According to HSEsol+SOC, the (010) surface of CdS [Pmmn] (6.4 Å thick layer) has an E$_{vac}$ − E$_{VBM}$ of 6.53 eV. Experimentally, CdS (P63mc) has an ionisation energy of 7.21 eV. According to HSE06, the (100) surface of Fr2MoOCl5 [I4mm] (10.9 Å film) has an E$_{surf}$ of 0.08 J/m^2. At the r2SCAN level, a nickel atom occupying a copper lattice site (Ni$_\text{Cu}$) (site 2 of 2) in ZnCu$_2$GeTe$_4$ [I$\bar{4}$] (1 of 10 replaced) shows a calculated energy gap between occupied and unoccupied states of 0.000 eV. At the LDA level, the (100) surface of Pd5Ag4 [I4/mmm] (16.8 Å film) shows a work function of 4.76 eV. At the r2SCAN level, GaAl$_2$Ag$_3$S$_6$ [P31m] (remark: doubtful) shows a CBM effective mass of 0.42 m0. According to r2SCAN, Si substituting for As in YFe4As2 [P42/mnm] (1 in 8) has a substitution energy of 0.24 eV. According to LDA, Ga$_{22}$Li$_2$Ge$_3$ [P1] (pair in the middle configuration) (remark: doubtful: it includes the strain energy of another functional's geometry) has an E$_{int}$ of the pair (< 0 for attraction) of -0.883 eV. According to HISS+SOC, ThCaI$_6$ [C2/m] has a calculated band gap E$_g$ of 3.58 eV.